formula; space group; method; shear modulus [GPa]; Young's modulus [GPa]
rhombohedral ScZr₃C₂; R3̄m, rhombohedral; DFT-r2SCAN; 64; 162
SnO(SO4); C2/c; DFT-r2SCAN; 32; 83
tetragonal V₂MnB₂; P4/mbm, tetragonal; DFT-r2SCAN; 233; 553
monoclinic TlTa₁₂S₈; C2, monoclinic; DFT-r2SCAN; 30; 76
Mo6Ni3GeN2; C2; DFT-r2SCAN; 115; 302
cubic V₃Ga₂N; P4₁32, cubic; DFT-r2SCAN; 122; 309
monoclinic BiAl(BO₃)₂; C2, monoclinic; r2SCAN+rVV10; 26; 62
trigonal Ca₂Hf₇O₁₆; P3̄1c, trigonal; DFT-r2SCAN; 99; 254
Li2Ni23O24; P2/m; r2SCAN+U; 95; 246
rhombohedral Ba₄N₂I; R3̄m, rhombohedral; r2SCAN+rVV10; 7; 19
rhombohedral LiMg₇GeV₁₅O₃₂; R3, rhombohedral; r2SCAN+U; 69; 181
tetragonal Zr₄BN; P4̄m2, tetragonal; DFT-r2SCAN; 55; 143
orthorhombic dinickel germanide; -; DFT-r2SCAN; 48; 133
hexagonal Ta₂GeC; P6₃/mmc, hexagonal; DFT-r2SCAN; 114; 293
cubic NdAg₂In; Fm3̄m, cubic; DFT-r2SCAN; 25; 68
Cu2NiGe; Pmmn; DFT-r2SCAN; 53; 144